| Formula | Symmetry | Theory | Volume per atom [Å3/atom] |
|---|---|---|---|
| As6 K3 P1 | P41, tetragonal | r²SCAN+rVV10 | 30.5 |